DFT results

Formula; Symmetry; Case; experiment; Theory; Remark; Result
Ba2TiNbO6; #123; -; -; optB88-vdW; -; density of states within about 0.4 eV of the Fermi energy 0.221 states/eV per atom
SnSi2Ge3; #156; neutral Si_Ge defect (next to 4 Si), 24-atom supercell, referenced to the pure elements; -; DFT-PBEsol; -; formation enthalpy 0.04 eV
WSSe; #160; sheet, 1 monolayer; -; DFT-HSE06; doubtful; IP 6.20 eV
InGaPSb; P3m1; As substituting for P (next to 1 Ga and 3 In), 1 in 8; -; DFT-PBEsol; -; energy of substitution 0.05 eV
B2AlAsSb2(11-20) slab; #156; 7.6 Å slab; -; DFT-PBE; -; theoretical minimum direct band gap 0.668 eV
FePt2Ni; #123; neutral V_Fe defect, 32-atom supercell, referenced to the pure elements; -; DFT-r2SCAN; doubtful: it includes the strain energy of another functional's geometry; formation enthalpy 1.33 eV
MoPt2; Immm; (001) surface, 16.5 Å film; -; optB88-vdW; doubtful: it includes the strain energy of another functional's geometry; surface energy 2.53 J/m^2
CsBi; #14; neutral V_Bi defect (site 3 of 4), calculated in a cell of 32 atoms; -; DFT-PBE; -; theoretical occupied-unoccupied gap 0.000 eV
Sn4S7Se; P1; Br substituting for S (site 4 of 7), 1 in 14; -; r2SCAN+D3(BJ); doubtful: it includes the strain energy of another functional's geometry; energy of substitution 0.16 eV
ZnGeO2; #6; -; -; DFT-PBEsol; -; "polycrystalline shear modulus in the Voigt-Reuss-Hill approximation 17.86 GPa; Young's modulus (Voigt–Reuss–Hill average) 44.88 GPa; largest normal-mode wavenumber at the simulation cell's Brillouin-zone center 611.5 cm-1; polycrystalline Poisson's ratio ν (Hill average) 0.256; longitudinal sound velocity v_l (polycrystalline) 3.310 km s⁻¹; transverse elastic wave velocity in the polycrystal 1.895 km s⁻¹"
RuCoPd2Si8; #166; -; -; PET-OMat-S (machine-learned potential); -; "polycrystalline shear modulus in the Voigt-Reuss-Hill approximation 38.41 GPa; Young's modulus (Voigt–Reuss–Hill average) 105.9 GPa; second-order elastic constant C11 199.5 GPa; second-order elastic constant C12 121.4 GPa; second-order elastic constant C13 117.8 GPa; second-order elastic constant C33 189.7 GPa"
PdTeS; #29; -; -; DFT-PBEsol; -; "theoretical density 6.873 g/cc; mean nearest-neighbour distance 2.401 Å; cell length a 6.010 Å; b-axis length 5.909 Å; c-axis lattice parameter 7.240 Å; average distance d_avg from Te to the 3 nearest atoms 2.560 Å"
Y3C2I; P-3m1; -; -; DFT-PBE; -; theoretical band gap E_g 0.34 eV
FeNiB2(010) slab; #38; 7.1 Å slab; -; DFT-PBEsol; -; "mean nearest-neighbour distance 1.925 Å; extent of the slab's atomic coordinates along the surface normal 5.679 Å; minimum nearest-neighbour distance 1.751 Å"
beta-Ge3N4(0001) slab; -; 7.7 Å slab; -; DFT-PBE; -; IP 5.93 eV
Cu4SnN4; #215; -; -; PET-OMat-S (machine-learned potential); -; formation enthalpy 0.70 eV atom⁻¹
YCI; -; sheet; -; DFT-r2SCAN; -; "cell length a 3.909 Å; b-axis length 7.291 Å; height difference Δz between the highest and lowest atoms 6.955 Å"
AgIn2; -; (101) film, about 9 Å thick, with Au for the outermost In; -; PBE+D3(BJ); doubtful; density of states within about 0.2 eV of the Fermi energy 0.406 states/eV per atom
SiC(11-20) slab; #187; 9.3 Å slab; SiC (hexagonal, P63mc): mean surface energy 3 J/m²; MEAM (force field); -; surface energy 3.33 J/m^2
Zr; -; (11-20) film, ca. 8 Å thick, outermost zirconium exchanged for hafnium; -; DFT-PBEsol; -; "mean nearest-neighbour distance 2.996 Å; height difference Δz between the highest and lowest atoms 6.027 Å; substituent–host nearest-neighbor distance in the film 2.991 Å"
MgZn2O3; #156; Cu_Mg defect (site 1 of 2), substitution level 1/6; -; PET-OMat-S (machine-learned potential); -; energy of substitution 4.92 eV
Ru2CoNi(110) slab; #47; 6.3 Å slab; -; r2SCAN+rVV10; -; "density of states within about 0.2 eV of the Fermi energy 1.024 states/eV per atom; near-E_F spin polarization 11.99 %; maximum site-projected spin moment 1.750 μ_B"
Mg2CuAuF6; #225; -; -; DFT-PBEsol; -; formation enthalpy -2.15 eV atom⁻¹
TaSiC2(11-20) slab; #186; 4.8 Å slab; -; DFT-PBEsol; -; density of states within about 0.2 eV of the Fermi energy 0.311 states/eV per atom